At the PBEsol + dilute-defect thermodynamics level, Rh2Si in Pnma (0.2 at.% excess Si) (remark: the same calculation in r2SCAN missed its lab check on diffusion in compounds; a lower path may exist) shows an effective activation energy at 300 °C of diffusion by the Rh antisite-vacancy pair, formation plus migration (along a) of 10.24 eV and an effective activation energy at 300 °C of diffusion by the divacancy, formation plus migration (along a) of 5.29 eV.